[ωB97M(2)//PBE0-D3(BJ)] gas-phase reaction B(NHMe)3 → BH(NHMe)2 + HN=CH2 (remark: not checked against measurements): one-step enthalpic barrier at 298 K = 319.0 kJ/mol
[r²SCAN-D4//PBE0-D3(BJ)] the gas-phase reaction RuHBr2 → RuBr + HBr (remark: not checked against measurements; the saddle lies below the separated products): one-step enthalpic barrier at 298 K = 163.6 kJ/mol